We ran rSCAN on MnCo2Fe3 (space group P-3m1) (remark: doubtful: it includes the strain energy of another functional's geometry) and found that its energy of mixing from CoFe and MnFe in the Pm-3m structure is -41.51 meV/atom.